Simulation summary

Ca2AgZn3 (R-3m) | DFT-HSE06 | volume 21.2 Å³ per atom
Br4I2InNaSr2 (P1, no. 1), pressure: 0.5 GPa | BEEF-vdW | volume 40.4 Å³ per atom